Calculated properties

| Formula | System | Functional | Remark | Impurity segregation energy measured from its most stable position in bulk CoSi2 (negative if trapped) [eV] |
|---|---|---|---|---|
| interstitial O solute at the asymmetric Σ17 grain boundary in fluorite-phase CoSi2 with boundary planes (1 -5 5) and (-7 -1 1) and misorientation angle 61.9° | site no. 41 of 77 in order of increasing energy from a machine-learning potential, 0.99 solutes per nm² | RPBE | not checked against measurements; may depend on the cell's size | 0.16 |